r2SCAN gives CaNi2Al5 (Immm) a density of states at the Fermi energy of 0.33 per eV per atom.
r2SCAN gives SrCu4BiP2 (P4/mmm) a density of states at the Fermi energy of 0.30 per eV per atom.
r2SCAN gives Y6RuIr5 (Immm) a density of states at the Fermi energy of 0.30 per eV per atom.
r2SCAN gives Zr2Cr3Si (Cmcm) a density of states at the Fermi energy of 0.69 per eV per atom.
r2SCAN predicts that Sr2HfPt4Ga3 (P-4m2) has a density of states at the Fermi energy of 0.65 per eV per atom.
r2SCAN predicts that Ta3SiN4 (Pm-3m) has a density of states at the Fermi energy of 0.37 per eV per atom.
r2SCAN gives TaV2Fe3 (P4/mmm) a density of states at the Fermi energy of 0.68 per eV per atom.
r2SCAN predicts that Ti3Fe2In (P4/mmm) has a density of states at the Fermi energy of 0.55 per eV per atom.
r2SCAN gives Ca2Ir4GeAs3 (P-4m2) a density of states at the Fermi energy of 0.31 per eV per atom.
r2SCAN gives Zr10Ga6N (P-31m) a density of states at the Fermi energy of 0.87 per eV per atom.
r2SCAN predicts that MnPt3 (I4/mmm) has a density of states at the Fermi energy of 0.63 per eV per atom.
r2SCAN predicts that La3RuAg2 (Immm) has a density of states at the Fermi energy of 0.72 per eV per atom.
r2SCAN gives Sr2PdZnGa2 (Ibam) a density of states at the Fermi energy of 0.62 per eV per atom.
r2SCAN predicts that SrAgAu2Ge (Imm2) has a density of states at the Fermi energy of 0.40 per eV per atom.
r2SCAN predicts that La4MgSn12 (Im-3m) has a density of states at the Fermi energy of 0.45 per eV per atom.
r2SCAN gives MnFeNiSi (F-43m) a density of states at the Fermi energy of 0.30 per eV per atom.
r2SCAN predicts that LaPdScSe3 (P2_1/m) has a density of states at the Fermi energy of 0.035 per eV per atom.
r2SCAN gives CaLa2Ni2 (P4/mbm) a density of states at the Fermi energy of 0.90 per eV per atom.
r2SCAN predicts that V2MnGa (Immm) has a density of states at the Fermi energy of 0.89 per eV per atom.
r2SCAN gives EuCoOS (P63mc) a density of states at the Fermi energy of 0.37 per eV per atom.
r2SCAN gives MgCu5Zn7 (Imm2) a density of states at the Fermi energy of 0.21 per eV per atom.
r2SCAN predicts that TmZnSn2 (P4/nmm) has a density of states at the Fermi energy of 0.39 per eV per atom.
r2SCAN predicts that TiTaB4 (Immm) has a density of states at the Fermi energy of 0.23 per eV per atom.
r2SCAN predicts that La3Al2Si2 (C2/m) has a density of states at the Fermi energy of 0.51 per eV per atom.